Calculations on InTl<sub>2</sub>Mo<sub>3</sub>Hf<sub>6</sub> in Cmmm with LDA (VWN) (remark: doubtful: it includes the strain energy of another functional's geometry) yield a mixing energy relative to Hf<sub>2</sub>MoIn and Hf<sub>2</sub>MoTl in the P4/mmm structure of 0.963 meV per atom.